DFT results

FeZrF6 (Fm-3m), O substituting for F, 16.7% O by DFT-PBEsol => density of states within about 0.4 eV of the Fermi level 0.089 states/eV per atom, spin polarisation near the Fermi level -32.21 %, net spin moment of the cell 5 μB, largest spin moment on one atom 3.830 μB
HfZrTiNi4As2P2 (Pm) by DFT (LDA) (remark: doubtful: it includes the strain energy of another functional's geometry) => energy of mixing from HfZrTiNi4As4 and HfZrTiNi4P4 in the Pm structure -19.02 meV/atom
TiRh3 (P6_3/mmc), (10-11) surface, d_slab = 9.5 Å by DFT-PBEsol => theoretical band gap 0.00 eV; vs lab value: bulk TiRh3 (Pm-3m): band gap 0 eV (a metal, no gap)
HfS3 (P21/m), Rh substituting for Hf, 1 in 8 by HSE06+D3(BJ) (remark: doubtful: it includes the strain energy of another functional's geometry) => substitution energy 5.79 eV
Rb2LiCdF6 (Fm-3m), neutral interstitial fluorine, supercell size: 40 atoms, reference: pure elements by DFT (r2SCAN) => formation energy 0.65 eV
K4ZnSb2 (R-3m) by HSE12 => theoretical smallest direct gap 1.683 eV
CuRhF6 (P-31c), oxygen-on-fluorine substitution, dopant: O, 2.78% by DFT-PBEsol => net spin moment of the cell 13 μB, largest spin moment on one atom 0.789 μB
Cr3Si-type triniobium aluminide, gallium-on-aluminum substitution, dopant: Ga, 12.5% by DFT (r2SCAN) (remark: doubtful: the cells may differ in a second way, such as a distortion that only some of them made, so their differences needn't come from the stated change) => density of states within about 0.4 eV of the Fermi level 1.179 states/eV per atom
Cd8O2Se5S (P1) by DFT-PBEsol => energy of mixing from Cd4OS3 and Cd4OSe3 in the Pmn21 structure 0.588 meV/atom
CsHgTlCl6 (P312) by DFT-PBEsol => shear modulus (Hill average) 4.13 GPa, Young's modulus (Hill average) 11.34 GPa, elastic constant C11 26.55 GPa, elastic constant C12 16.94 GPa, elastic constant C13 10.50 GPa
MgCd2Zn2Se5 (R3m), (11-20) surface, d_slab = 6.2 Å by r²SCAN+D3(BJ)-ATM => theoretical band gap 2.25 eV
Ti3Sb (Pm-3m), (3 1 1) surface, d_slab = 12.4 Å by DFT-PBEsol => work function 3.78 eV
Ti2SnN (P6_3/mmc), (11-20) surface, d_slab = 6.3 Å by DFT (r2SCAN) => work function 3.87 eV
Hf3Rh2Al3 (P-62m), germanium-on-aluminum substitution, 1 out of 9 by optB88-vdW (remark: doubtful: it includes the strain energy of another functional's geometry) => substitution energy 0.00 eV
Ru2Pt2NiAl5 (P4/mmm), neutral Al-on-Pt antisite, 40-atom cell, from the pure elements by DFT (r2SCAN) => formation energy 1.90 eV
CsAuC2 (P4/mmm) by hybrid DFT (HSE06) => lattice constant a 4.843 Å, lattice constant c 5.206 Å, density 4.812 g/cm³, mean distance to the nearest neighbour 1.984 Å, shortest distance between two atoms 1.235 Å
InCrO3 (Pnma), (0 0 1) surface, d_slab = 7.7 Å by LDA+U (remark: not the ground state; doubtful: it includes the strain energy of another functional's geometry) => surface energy 1.96 J/m2
K3H2F (I4/mmm), O substituting for F, 1 in 9 by hybrid DFT (HSE06) => theoretical widest gap near the Fermi level 3.063 eV, theoretical gap between filled and empty levels 1.995 eV, net spin moment of the cell 1 μB, largest spin moment on one atom 0.945 μB
Ba2Au6AgZn (C2/m) by DFT-PBEsol => lattice constant a 11.86 Å, lattice constant b 6.893 Å, lattice constant c 7.097 Å, density 11.04 g/cm³, mean distance to the nearest neighbour 2.681 Å, β of the conventional cell 122.4 °
Ba4SSe3 (R-3m), (11-20) surface, 6.9 Å film by DFT (r2SCAN) => theoretical smallest direct gap 1.486 eV
CaTi2O4-type magnesium aluminate, carbon-on-oxygen substitution (next to 3 Al), dopant: C, 4.17% by hybrid DFT (HSE06) => theoretical widest gap near the Fermi level 2.403 eV, theoretical gap between filled and empty levels 2.403 eV, net spin moment of the cell 2 μB, largest spin moment on one atom 1.065 μB
AuCuSn2 (R-3), (11-20) surface, d_slab = 11.0 Å by r²SCAN+SOC => density of states within about 0.2 eV of the Fermi level 0.417 states/eV per atom
CaSn2Te3 (P-3m1), (11-20) surface, d_slab = 8.9 Å by hybrid DFT (HSE06) => surface energy 0.29 J/m2
Gd2AgZn (P4/mmm), (1 1 0) surface, d_slab = 5.1 Å by PBEsol+U+SOC => density of states within about 0.2 eV of the Fermi level 1.246 states/eV per atom, largest spin moment on one atom 7.093 μB, largest orbital moment on one atom, in size 0.016 μB
KEuPdO3 (C2/m), (1 0 0) surface, d_slab = 12.6 Å by HISS => ionization energy 4.54 eV
Sc3Hf2N4 (C2/m), (0 0 1) surface, d_slab = 13.4 Å by DFT-PBEsol => density of states within about 0.2 eV of the Fermi level 0.472 states/eV per atom
Ti2Co3Ge (P63/mmc), (10-10) surface, 4.2 Å film by DFT-PBEsol => surface energy 2.82 J/m2
YScAlInN4 (Cm) by DFT (LDA) => formation energy -1.43 eV/atom
rhombohedral lanthanum aluminate (R-3c), lead-on-aluminum substitution, dopant: Pb, 12.5% by vdW-DF-cx => net spin moment of the cell 1 μB, largest spin moment on one atom 0.273 μB
Heusler Co2MnGa (Fm-3m), bismuth-on-manganese substitution, 1 out of 8 by r²SCAN+rVV10 => density of states within about 0.4 eV of the Fermi level 0.704 states/eV per atom, spin polarisation near the Fermi level 5.98 %, net spin moment of the cell 33.94 μB, largest spin moment on one atom 3.163 μB
Pd2Bi2TeSe (P2_1) by DFT (r2SCAN) => density 9.581 g/cm³, mean distance to the nearest neighbour 2.725 Å, lattice constant a 6.617 Å, lattice constant b 6.623 Å, lattice constant c 6.623 Å, β of the conventional cell 90.31 °
LaAlS3 (R-3c) by rSCAN => volume 20.4 Å³/atom